{"compound": "Y5PdGe2", "space_group": "Cmcm, no. 63", "method": "r2SCAN", "heat of formation [eV per atom]": -0.82}
{"compound": "YPd2Cu6Au4", "space_group": "Immm, no. 71", "method": "r2SCAN", "heat of formation [eV per atom]": -0.30}
{"compound": "Th2CoSi3", "space_group": "P6/mmm, no. 191", "method": "r2SCAN", "heat of formation [eV per atom]": -0.79}
{"compound": "La2O2Te (lanthanum oxytelluride)", "space_group": "P-3m1, no. 164", "method": "r2SCAN", "heat of formation [eV per atom]": -3.19}
{"compound": "Ti13Sn8N7", "space_group": "R3m, no. 160", "method": "r2SCAN", "heat of formation [eV per atom]": -1.11}
{"compound": "RbNbW2O9", "space_group": "Cmm2", "method": "r2SCAN", "heat of formation [eV per atom]": -2.52}
{"compound": "Rb17CuC18O18N18", "space_group": "C2, no. 5", "method": "r2SCAN", "heat of formation [eV per atom]": -1.06}
{"compound": "La6Cu5Sb8", "space_group": "I-4, no. 82", "method": "PBEsol", "heat of formation [eV per atom]": -0.89}
{"compound": "BiGaS3", "space_group": "P-3m1, no. 164", "method": "r2SCAN+rVV10", "heat of formation [eV per atom]": -0.53}
{"compound": "Sc2Cr2C3", "space_group": "C2/m, no. 12", "method": "r2SCAN", "heat of formation [eV per atom]": -0.41}
{"compound": "CuPSe2", "space_group": "P21/c, no. 14", "method": "r2SCAN+rVV10", "heat of formation [eV per atom]": -0.18}
{"compound": "Li2CdSnS4", "space_group": "C2, no. 5", "method": "r2SCAN+rVV10", "heat of formation [eV per atom]": -0.97}
{"compound": "Li3FeAl2O6", "space_group": "C2/m, no. 12", "method": "r2SCAN+U", "heat of formation [eV per atom]": -2.65}
{"compound": "Ni3Sn", "space_group": "Pmmn, no. 59", "method": "r2SCAN", "heat of formation [eV per atom]": -0.12, "measured": "Ni3Sn (MgCd3 type, P63/mmc): formation enthalpy = -24.6 kcal/mol (298 K)"}
{"compound": "B3AsO6", "space_group": "C2/c", "method": "r2SCAN", "heat of formation [eV per atom]": -2.20}
{"compound": "Ca8In2O11", "space_group": "P1, no. 1", "system": "NSP calculation", "method": "r2SCAN", "heat of formation [eV per atom]": -2.85}